LaTeO4F (space group C2/m) was studied in GGA-PBEsol (remark: without LO-TO splitting), where its top zone-centre optical mode equals 826 cm-1.